compound, symmetry, functional, density [g/cc], decomposition energy (negative if stable) [meV atom⁻¹], atomisation energy per atom [eV/atom], D(EF) [per eV per atom]
La2YGa, "P4/mmm, tetragonal", r²SCAN, 6.29, 120, 3.98, 0.93